{"compound": "ZnCd2Mg3S6", "space_group": "#115", "method": "BEEF-vdW", "calculated band gap [eV]": 2.25}
{"compound": "GaAu4Ba2Ge3", "space_group": "#115", "method": "PBEsol+SOC", "calculated band gap [eV]": 0.00}